First-principles data

Q: What does rev-vdW-DF2 give for HI* on hfac-precovered Ru(0001) (1.3 hfac/nm²) (1.59 nm² cell, hfac: hexafluoroacetylacetonate) (remark: this method missed its lab check on clean surfaces)?
A: The E<sub>ads</sub> (negative if bound) is -1.03 eV.

Q: What does r²SCAN+rVV10//rev-vdW-DF2 give for AlH3(N(CH3)3) adsorbed on Ir(111) precovered with 1.9 hfac per nm² (1.61 nm² cell, hfac: hexafluoroacetylacetonate) (remark: the same calculation in rev-vdW-DF2 missed its lab check on clean surfaces; it may split as it lands)?
A: The E<sub>ads</sub> (negative if bound) is -5.73 eV.

Q: What does optB88-vdW//rev-vdW-DF2 give for RhCl(CO)<sub>2</sub>(ads) on B-precovered Rh(211) with an B areal density of 10.3 × 10^14 cm⁻² (supercell area of 1.07 nm²) (remark: the same calculation in rev-vdW-DF2 missed its lab check on clean surfaces; it may split as it lands)?
A: The E<sub>ads</sub> (negative if bound) is -3.99 eV.

Q: What does ωB97M-V//r²SCAN+rVV10 give for Si(OEt)4 adsorbed on GaN(0001), with OH on three in four of the top Ga atoms and H2O on the rest (coverage 0.95 per nm², intact) (remark: not checked against measurements; the slab has an unscreened polarization field; the surface is metastable, as it has a lower form)?
A: The adsorption energy E<sub>ads</sub> (negative = exothermic) is -1.09 eV.

Q: What does RPBE//rev-vdW-DF2 give for CO adsorbed on the Si-terminated Mo<sub>3</sub>Si(110) surface pre-covered by 17.0 O nm⁻² (supercell area of 1.35 nm²) (remark: the same calculation in rev-vdW-DF2 missed its lab check on clean surfaces; the surface itself rearranges; the layer rearranges into a lower form than its reference; the search may have missed a lower arrangement of the layer; may include a further rebuilding of the surface)?
A: The E<sub>ads</sub> (negative if bound) is -0.36 eV and the E<sub>ads</sub> − E<sub>ads</sub>(clean surface), positive if weaker is 0.93 eV.